We ran vdW-DF-cx on hexagonal Ag1 Cs3 O1 [P63/mmc] and found that its mean atomic volume is 36.8 Å³/atom.

When KLiBr2 [Cmcm] is calculated with PET-MAD-S 1.6 (machine-learned potential), the mean atomic volume is 29.5 Å³/atom.

When Hf3Co6B3SiGe2 [Fmm2] is calculated with PET-OMat-S (machine-learned potential), the mean atomic volume is 12.1 Å³/atom.

When tetragonal As4 Cd1 Ge1 Pb1 Zn1 [I-4] is calculated with DFT (r2SCAN), the mean atomic volume is 26.1 Å³/atom.

When triclinic Al1 Ga2 V2 [P1] is calculated with DFT-PBEsol, the mean atomic volume is 14.3 Å³/atom.

When monoclinic Mo2 Nb1 S5 Se1 [Cm] is calculated with r²SCAN+D3(BJ), the mean atomic volume is 18.6 Å³/atom.

We ran Stillinger-Weber (force field) on Hg2Zn3SeTe4 [Cm] and found that its mean atomic volume is 29.3 Å³/atom.

We ran DFT (r2SCAN) on orthorhombic Al3 Co3 Ga1 Ir1 [Pmmm] and found that its mean atomic volume is 12.0 Å³/atom.